compound, case, method, remark, surface energy γ [J/m^2]
(100) tetragonal rutile vanadium(IV) oxide surface, 6.9 Å thick layer, DFT (LDA), doubtful: it includes the strain energy of another functional's geometry, 1.04